compound; symmetry; functional; remark; bulk modulus B0 [GPa]
InGaAl10N10As2; P1; PET-OMat-S (machine-learned potential); -; 136
Rh2Pd3; R-3m; PET-OMat-S (machine-learned potential); -; 184
ZrTa2Si2; P4/mbm; DFT-PBEsol; -; 194
AgGe2As3; Cc; MACE-MPA-0 (machine-learned potential); -; 49
PbSn3Te2Se2; Cmmm; PET-OMAD-S (machine-learned potential); -; 45
Y3AuZn2Al2Ga; Amm2; MACE-MPA-0 (machine-learned potential); -; 79
Ba6ZnIn3Ge4; C2; PET-MAD-S 1.6 (machine-learned potential); -; 34
AlIn3Ga2Te6; Cm; PET-OMat-S (machine-learned potential); -; 37
K4ThO4; C2/m; DFT-PBEsol; -; 31
Mg3RhAl3Si2; P-62m; DFT-PBEsol; -; 90
Zn3NiO4; Cmmm; DFT (r2SCAN); not the ground state; 199
Ta6Ag3Au; Amm2; DFT (r2SCAN); -; 183
In7P4As3; Cm; PET-MAD-S 1.6 (machine-learned potential); -; 61
In3Ga2Te5; C2/m; DFT-PBEsol; -; 50
Ba3Ga4Si2; C2/m; DFT-PBEsol; -; 50
BaRhB; P4/nmm; DFT-PBEsol; -; 39
SrBaCaNSb; Pmmm; vdW-DF2; -; 43
Hf2BiSb5; Cm; DFT-PBEsol; -; 80
Hf2ZrSnS8; C2/m; rVV10; -; 37
MnAu6CdAg; Cm; PET-OMat-S (machine-learned potential); -; 113
InSbSSe2; P3m1; rVV10; -; 38
Sr4PbS5; I4/mmm; PET-MAD-S 1.6 (machine-learned potential); -; 54
cadmium germanium phosphide chalcopyrite; -; DFT (r2SCAN); -; 74
CsYCdBr6; P312; DFT-PBEsol; -; 12
FePdPt3; P-1; EAM (force field); -; 270
Fr2GeP2; Ibam; DFT-PBEsol; -; 19
ScCo2Zn; Cmcm; DFT (r2SCAN); doubtful: it relaxed to a cell whose proportions differ from the given one's by over 8%; 108
Zr2Pd4ZnAl; P-3m1; PET-OMat-S (machine-learned potential); -; 139
RuNi2Cu; P4/mmm; DFT (LDA); -; 264
MgCr5Te6Se2; R3m; SevenNet-0 (machine-learned potential); -; 53
YRh2Ga2; P4/nmm; PET-OMAD-S (machine-learned potential); -; 133
FeCoNi3Pt3; C2/m; MACE-MPA-0 (machine-learned potential); -; 222